First-principles data

We ran r²SCAN on Sm3Ga5O12 (Ia-3d) and found that its mean Bader basin volume (Sm) is 14.5 Å³, its mean Bader basin volume (Ga) is 8.1 Å³ and its mean Bader basin volume (O) is 13.0 Å³. We ran r2SCAN+rVV10 on Ag2 Ge1 Te4 Zn1 (I-42m) and found that its mean Bader basin volume (Ag) is 24.7 Å³, its mean Bader basin volume (Zn) is 17.7 Å³, its mean Bader basin volume (Ge) is 21.1 Å³ and its mean Bader basin volume (Te) is 38.1 Å³. We ran r²SCAN on B1 Ir3 Mg3 Zn2 (P-62m) and found that its mean Bader basin volume (Mg) is 5.0 Å³, its mean Bader basin volume (Ir) is 22.5 Å³, its mean Bader basin volume (Zn) is 16.5 Å³ and its mean Bader basin volume (B) is 7.0 Å³. We ran r²SCAN on SrPt(PO4)2 (C2/c) and found that its mean Bader basin volume (Sr) is 17.5 Å³, its mean Bader basin volume (Pt) is 12.1 Å³, its mean Bader basin volume (P) is 2.9 Å³ and its mean Bader basin volume (O) is 14.7 Å³. When SrMnSn (P4/nmm) is calculated with r²SCAN, the mean Bader basin volume (Sr) is 21.9 Å³, the mean Bader basin volume (Mn) is 18.2 Å³ and the mean Bader basin volume (Sn) is 44.1 Å³. When Na5WO4N (Cmc21) is calculated with r²SCAN, the mean Bader basin volume (Na) is 8.7 Å³, the mean Bader basin volume (W) is 11.1 Å³, the mean Bader basin volume (O) is 17.6 Å³ and the mean Bader basin volume (N) is 24.0 Å³. We ran r²SCAN on Ge13 P1 Si17 Zn1 (Pm) and found that its mean Bader basin volume (Zn) is 16.1 Å³, its mean Bader basin volume (Ge) is 22.7 Å³, its mean Bader basin volume (Si) is 19.9 Å³ and its mean Bader basin volume (P) is 25.2 Å³. When Cs4 I5 K1 (I4/mmm) is calculated with r2SCAN+rVV10, the mean Bader basin volume (Cs) is 41.8 Å³, the mean Bader basin volume (K) is 26.1 Å³ and the mean Bader basin volume (I) is 64.7 Å³.